Computed values

Q: What does scalar-relativistic r2SCAN give for an isolated neutral Ru–Cs atom pair (unrestricted formalism, lowest electronic state obtained)?
A: The expectation value of S² (1.4 Å apart) is 0.75, the expectation value of S² (1.5 Å apart) is 0.75, the expectation value of S² (1.6 Å apart) is 0.75, the expectation value of S² (1.8 Å apart) is 0.75, the expectation value of S² (2 Å apart) is 0.76 and the expectation value of S² (2.2 Å apart) is 0.79.

Q: What does ωB97M-V/SMD//B3LYP-D4 with 12 explicit outer waters give for [In(C2H4NO2)(OH)(H2O)3]+ in aqueous media (octahedral, singlet, ligand bound by 1 amine N and 1 carboxyl O; ligand, in any protonation state: glycinate)?
A: The total intrinsic atomic orbital charge on the outer waters is 0.25 e.

Q: What does r2SCAN+rVV10 give for the reaction Ru(tmm)(CO)3 → Ru(tmm)(CO)2* + CO (Ru(tmm)(CO)3 = tricarbonyl(trimethylenemethane)ruthenium) at a full inhibitor layer of trimethoxy(propyl)silane (bound by Si(nPr)(OMe)3 + H* → SiC5H13O2* + CH4O; 2.0 per nm²) on amorphous TiO2 surface with an OH density of 4.1 nm⁻² (surface cell area 1.46 nm²) (remark: one patch of a glass that a learned potential made)?
A: The reacting Ru-O distance at the transition state is 2.86 Å and the reacting Ru-C distance at the transition state is 3.08 Å.

Task: estimate the r2SCAN with spin–orbit coupling + Boltzmann transport with a constant relaxation time result for HfOsP (hafnium osmium phosphide) (P-62m, No. 189) (DFT-r2SCAN optimised crystal structure) (remark: the same calculation in r2SCAN missed its lab check on Hall coefficients for a constant mean free path; a component's sign depends on the scattering that is assumed; so anisotropic that a polycrystal's value can lie far from the mean).
Answer: ordinary weak-field Hall coefficient at 295 K (negative if electron-like) (field along a) -1.66 ×10⁻¹⁰ m³/C, ordinary weak-field Hall coefficient at 295 K (negative if electron-like) (field along c) 15.2 ×10⁻¹⁰ m³/C and ordinary weak-field Hall coefficient at 295 K (negative if electron-like) (averaged over directions) 3.96 ×10⁻¹⁰ m³/C